According to HSE03, sulvanite copper niobium sulfide in P-43m, cubic has a calculated electronic band gap of 2.46 eV.
According to DFT (PBEsol), Ti3CrN4 in C2/m has an electronic density of states near the Fermi level (within about 0.2 eV) of 0.356 states/eV per atom, a spin polarisation in the vicinity of the Fermi level of -30.76 % and a maximum local spin moment of 1.293 μ_B.
According to DFT (PBEsol), rhombohedral Pb3CdSe2Te2 in R3m, rhombohedral ([11-20]–[1-100] shear strain: +1.5%) has an average nearest-neighbor distance of 3.006 Å, a minimum distance from Se to its nearest neighbors of 2.863 Å and a maximum first-shell bond length around selenium of 3.068 Å.
In the lab, TiO2 (phase not stated) shows a refractive index of 2.71 (polymorph). In the lab, TiO2 (rutile, P42/mnm) shows an electronic permittivity of 7.37 (weighted mean over directions). According to DFT (PBEsol), baddeleyite titanium dioxide has a frequency of the lowest Γ-point optical mode (negative values denote imaginary frequencies) of 136.0 1/cm, an average high-frequency dielectric constant of 7.721 and a n_avg (long-wavelength limit, mean over directions) of 2.779.
According to DFT (r2SCAN), a nanosheet of ScSbSeTe2 (strained +1% along both in-plane axes) (remark: without LO-TO splitting) has an ω_max(Γ) of 245 1/cm.
At the MACE-MPA-0 (machine-learned potential) level, rhombohedral MgZnSi2O6 in R3, rhombohedral (under biaxial strain of +1.5% in the (10-10) plane) shows a ΔE vs. the undeformed cell of 4.175 meV/atom and an average in-plane stress (tensile positive) of 4.681 GPa.
According to GFN1-xTB (tight binding), trigonal W3PtS5Se3 in P3m1, trigonal has an electronic density of states near the Fermi level (within about 0.4 eV) of 0.338 states/eV per atom.
According to DFT (r2SCAN), cubic germanium selenide has a Hill shear modulus of 48.62 GPa, a Young's modulus (Voigt–Reuss–Hill average) of 116.2 GPa, a C11 of 175.1 GPa, a C12 of 7.65 GPa, a C44 of 33.24 GPa and a Poisson's ratio from the Hill-averaged bulk and shear moduli of 0.195.
According to DFT (PBE), ScInN2 in R-3m has a volume of 12.3 Å³ per atom.
At the DFT (r2SCAN) level, HfTaNbC3 in P3m1 shows an enthalpy of formation of -0.90 eV per atom.
At the MACE-MPA-0 (machine-learned potential) level, orthorhombic Ta2W3Nb in Cmm2, orthorhombic (remark: without LO-TO splitting) shows an ω_max(Γ) of 189 1/cm.
According to DFT (PBE), orthorhombic HfZr2TiO8 in Cmmm, orthorhombic (under biaxial strain of -3% in the (001) plane) has an a of 6.608 Å, a cell parameter along the b axis of 6.637 Å, a length of lattice vector c of 6.508 Å, a theoretical density of 6.246 g/cm3, an average nearest-neighbor distance of 2.004 Å and a minimum distance from Zr to its nearest neighbors of 2.067 Å.
At the MACE-MPA-0 (machine-learned potential) level, monoclinic SnGeSb4Te8 in C2/m, monoclinic shows a Hill shear modulus of 10.68 GPa and a Young's modulus (Voigt–Reuss–Hill average) of 29.31 GPa.
According to DFT (PBEsol), rhombohedral LaCo2Si in R-3m, rhombohedral has an electronic density of states near the Fermi level (within about 0.2 eV) of 0.879 states/eV per atom and a mean Fermi velocity ⟨vF⟩ of 2.345 10⁵ m/s.
According to PET-OMAD-S (machine-learned potential), ZrTaSi2 in Pmmm has a K0 of 154 GPa.
At the DFT (PBEsol) level, Fe3Co3Pt2 in Pmmm (+1.5% uniaxial strain along [100]) shows an a of 3.665 Å, a cell parameter along the b axis of 3.622 Å, a length of lattice vector c of 7.303 Å, a theoretical density of 12.58 g/cm3, an average nearest-neighbor distance of 2.550 Å and a minimum distance from Pt to its nearest neighbors of 2.560 Å.